Calculated properties

Crystal & Case & Theory & Remark & Result \\
\hline
ZnO (wurtzite), Ca content 50% of cation sites & σ = 0, monodomain, single SQS configuration, Zn24Ca24O48 & HSE06 & the same calculation in r2SCAN+rVV10 missed its lab check; uncertain, as one strain is very soft & piezoelectric coefficient d33 115.3 pm/V; piezoelectric coefficient d31 -42.5 pm/V; piezoelectric coefficient d15 -4.9 pm/V \\
Hf0.5Zr0.5O2:(Sc,W) in the polar Pca2₁ phase, on 12.5% and 6.25% of cation sites respectively & mechanically free, single Hf13Zr13Sc4W2O64 SQS, monodomain, long axis as 1, polarization as 3, sign of P taken from the fluorite reference & r2SCAN & not checked against measurements & piezoelectric coefficient d33 -2.3 pm/V; piezoelectric coefficient d31 -7.7 pm/V; piezoelectric coefficient d32 -2.2 pm/V; piezoelectric coefficient d15 -6.9 pm/V; piezoelectric coefficient d24 6.5 pm/V; thin-film piezoelectric coefficient d33,f along c, substrate-clamped -4.64 pm/V \\
polar orthorhombic (Pca21) Hf0.5Zr0.5O2 with Sr on 3.12% of the cation sites, compensating vacancies on 1.56% of the O sites and uncompensated vacancies on 1.56% of the O sites & stress-free, one quasi-random Zr16Hf15SrO62 cell, single domain, axis 1 the long one and 3 along the polarization as counted from fluorite & r2SCAN & not checked against measurements & piezoelectric coefficient d33 -1.2 pm/V; piezoelectric coefficient d31 -2.0 pm/V; piezoelectric coefficient d32 -2.1 pm/V; piezoelectric coefficient d15 0.6 pm/V; piezoelectric coefficient d24 9.4 pm/V; thin-film piezoelectric coefficient d33,f along c, substrate-clamped -2.42 pm/V \\
Zn0.67Mg0.33O (wurtzite), Be content 4.17% of cation sites & σ = 0, monodomain, single SQS configuration, Zn30Mg16Be2O48 & r2SCAN+rVV10 & this method missed its lab check & piezoelectric coefficient d33 14.4 pm/V; piezoelectric coefficient d31 -6.7 pm/V; piezoelectric coefficient d15 -10.6 pm/V; thin-film piezoelectric coefficient d33,f along c, substrate-clamped 7.14 pm/V \\